Simulation summary

Crystal, System, Theory, Remark, Result
gas-phase reaction AsEt3 → AsEt2 + Et, -, a collision-limit estimate on ωB97M(2)//PBE0-D3(BJ), not checked against measurements, log10 of the upper-bound first-order rate constant (s⁻¹) in the high-pressure limit at 200 °C -9.5; log10 of the upper-bound first-order rate constant (s⁻¹) in the high-pressure limit at 300 °C -4.3; log10 of the upper-bound first-order rate constant (s⁻¹) in the high-pressure limit at 400 °C -0.7
gas-phase reaction Te(OEt)2 → Te(OEt) + OEt, -, a collision-limit estimate on ωB97M-V//PBE0-D3(BJ), not checked against measurements, log10 of the upper-bound first-order rate constant (s⁻¹) in the high-pressure limit at 200 °C -4.9; log10 of the upper-bound first-order rate constant (s⁻¹) in the high-pressure limit at 300 °C -0.4; log10 of the upper-bound first-order rate constant (s⁻¹) in the high-pressure limit at 400 °C 2.7
the gas-phase reaction SiH3(dmp) → SiH3 + dmp, dmp: 3-dimethylaminopropyl, a collision-limit estimate on PBE0-D3(BJ), not checked against measurements, log10 of the upper-bound first-order rate constant (s⁻¹) in the high-pressure limit at 200 °C -18.4; log10 of the upper-bound first-order rate constant (s⁻¹) in the high-pressure limit at 300 °C -11.7; log10 of the upper-bound first-order rate constant (s⁻¹) in the high-pressure limit at 400 °C -7.0
gas-phase reaction TiCl3(NC4H8) → TiCl3 + NC4H8, NC4H8: pyrrolidino, a collision-limit estimate on ωB97M(2)//PBE0-D3(BJ), not checked against measurements, log10 of the upper-bound first-order rate constant (s⁻¹) in the high-pressure limit at 200 °C -15.8; log10 of the upper-bound first-order rate constant (s⁻¹) in the high-pressure limit at 300 °C -9.7; log10 of the upper-bound first-order rate constant (s⁻¹) in the high-pressure limit at 400 °C -5.4
gas-phase reaction [AlMe2Et]2 → 2 AlMe2Et, -, a collision-limit estimate on r2SCAN-D4//PBE0-D3(BJ), not checked against measurements, log10 of the upper-bound first-order rate constant (s⁻¹) in the high-pressure limit at 200 °C 11.4
gas-phase reaction [Zn(OH)2]2 → 2 Zn(OH)2, -, a collision-limit estimate on r2SCAN-D4//PBE0-D3(BJ), not checked against measurements, log10 of the upper-bound first-order rate constant (s⁻¹) in the high-pressure limit at 200 °C 2.1; log10 of the upper-bound first-order rate constant (s⁻¹) in the high-pressure limit at 300 °C 4.9; log10 of the upper-bound first-order rate constant (s⁻¹) in the high-pressure limit at 400 °C 6.8
gas-phase reaction Y(OSiMe3)3 → Y(OSiMe3)2 + OSiMe3, -, a collision-limit estimate on r2SCAN-D4//PBE0-D3(BJ), not checked against measurements, log10 of the upper-bound first-order rate constant (s⁻¹) in the high-pressure limit at 200 °C -38.6; log10 of the upper-bound first-order rate constant (s⁻¹) in the high-pressure limit at 300 °C -28.7; log10 of the upper-bound first-order rate constant (s⁻¹) in the high-pressure limit at 400 °C -21.7
gas-phase reaction GeMe3(OAc) → GeMe3 + OAc, -, a collision-limit estimate on ωB97M(2)//PBE0-D3(BJ), not checked against measurements, log10 of the upper-bound first-order rate constant (s⁻¹) in the high-pressure limit at 200 °C -28.9; log10 of the upper-bound first-order rate constant (s⁻¹) in the high-pressure limit at 300 °C -20.4; log10 of the upper-bound first-order rate constant (s⁻¹) in the high-pressure limit at 400 °C -14.5
gas-phase reaction HfCp2Br2 → HfCp2Br + Br, -, a collision-limit estimate on PBE0-D3(BJ), not checked against measurements, log10 of the upper-bound first-order rate constant (s⁻¹) in the high-pressure limit at 200 °C -24.4; log10 of the upper-bound first-order rate constant (s⁻¹) in the high-pressure limit at 300 °C -17.2; log10 of the upper-bound first-order rate constant (s⁻¹) in the high-pressure limit at 400 °C -12.1
gas-phase reaction TiCl4 → TiCl3 + Cl, -, a collision-limit estimate on CCSD(T)//PBE0-D3(BJ), not checked against measurements, log10 of the upper-bound first-order rate constant (s⁻¹) in the high-pressure limit at 200 °C -23.8; log10 of the upper-bound first-order rate constant (s⁻¹) in the high-pressure limit at 300 °C -16.6; log10 of the upper-bound first-order rate constant (s⁻¹) in the high-pressure limit at 400 °C -11.6
the gas-phase reaction [Y(NH2)3]2 → 2 Y(NH2)3, -, a collision-limit estimate on ωB97M-V//PBE0-D3(BJ), not checked against measurements, log10 of the upper-bound first-order rate constant (s⁻¹) in the high-pressure limit at 200 °C -9.9; log10 of the upper-bound first-order rate constant (s⁻¹) in the high-pressure limit at 300 °C -4.7; log10 of the upper-bound first-order rate constant (s⁻¹) in the high-pressure limit at 400 °C -1.0
the gas-phase reaction InHMe2 → InMe2 + H, -, a collision-limit estimate on ωB97M(2)//PBE0-D3(BJ), not checked against measurements, log10 of the upper-bound first-order rate constant (s⁻¹) in the high-pressure limit at 200 °C -16.2; log10 of the upper-bound first-order rate constant (s⁻¹) in the high-pressure limit at 300 °C -10.5; log10 of the upper-bound first-order rate constant (s⁻¹) in the high-pressure limit at 400 °C -6.4